| compound | case | method | remark | energy relative to AbC AbC stacking [meV per unit cell] | interlayer spacing between the facing atomic planes [Å] | electrostatic potential step (vacuum above minus below) [mV] |
|---|---|---|---|---|---|---|
| two-layer ZrSSe on SnS₂ heterostructure in the AbC CaB stacking, with S-Zr-Se sequence from the bottom in the top layer | stacking order: bottom → top, anions: uppercase, in-plane lattices: strained to match | r2SCAN+rVV10 | not checked against measurements | 76.19 | 3.657 | -142.7 |